First-principles data

- gaseous Ga(EtCp)Me, name: (ethylcyclopentadienyl)(methyl)gallium: ωB97M-V//ωB97X-D3(BJ) gallium 4s content of the orbital containing the added electron in the rearranged negative ion 36 %, gallium 4p content of the orbital containing the added electron in the rearranged negative ion 27 %, carbon 2p content of the orbital containing the added electron in the rearranged negative ion 26 %, carbon 2s content of the orbital containing the added electron in the rearranged negative ion 4 %, proportion of the rearranged anion's extra-electron orbital not accounted for by shells occupied in the isolated atoms 4 %, RMS orbital radius r$_{rms}$ of the additional electron in the rearranged negative ion 2.0 angstrom